- Zn2Al3 (C2/m), +1% biaxial strain parallel to (100): DFT-PBEsol calculated E_gap 0.00 eV
- Al4As3Sb (Pmm2), -1.6% biaxial strain parallel to (100): PBEsol0 calculated E_gap 2.28 eV
- RbNaHI (P4mm), ε = +2% along [001], all other strain components zero: HSE06@PBE calculated E_gap 4.27 eV
- InGaAs2 (P3m1), +1.5% biaxial strain parallel to (11-20): DFT-PBE calculated E_gap 0.00 eV [experimental value: unstrained Ga0.5In0.5As (alloy, F-43m): band gap 0.75 eV]
- Cu2MnGaTe4 (I-4), +1.6% biaxial strain in the (001) plane, other dimensions held: DFT-PBEsol calculated E_gap 0.00 eV
- InAlP2 (P3m1), (0001)-plane biaxial strain: +1%, cell clamped out of plane: GW (G0W0 from PBE) calculated E_gap 1.86 eV [experimental value: Al0.5In0.5P (alloy, F-43m): smallest direct gap 2.61 eV (film, 6e+17 carriers per cm³, p-type cladding layer in laser structure, photoreflectance)]
- PtNi3GeSi3 (Pm), +1.5% uniaxial strain along [001]: DFT (LDA) calculated E_gap 0.00 eV
- PbGeCO6 (P2), P = 7.5 GPa: DFT-PBEsol calculated E_gap 0.81 eV
- CdSn2GeO4 (Cm), lattice fixed to that of ZnSn2GeO4: DFT-PBEsol calculated E_gap 0.61 eV
- SnSiO4 (P-421m): DFT-PBEsol calculated E_gap 1.68 eV
- Tl2YAuCl6 (Fm-3m): DFT-PBEsol calculated E_gap 1.97 eV
- YInAl2N4 (Cm), lattice fixed to that of YInGa2N4: HSE06@PBE calculated E_gap 2.31 eV